Crystal, Case, Theory, Remark, "Core-level O 1s binding energy (from the vacuum level of the adsorbate-free surface, calibrated to one measured line) [eV]", Core-level O 1s binding-energy shift (relative to the substrate's own line) [eV]
hydroxylated (-111) surface of monoclinic HfO2 with 2.3 terminal and 2.3 bridging OH groups per nm², "surface O atom (bonded to 2 H and Hf; donating an H bond to Cl; 0.4 Å above the adsorbate-free surface's top heavy atom) beside intact adsorbed NbCl5, at a coverage of 0.76/nm²", HSE06 ΔSCF on r2SCAN+rVV10 geometries, "its lab check passed, but had no case like this; a bond of the surface opens", 538.88, 3.68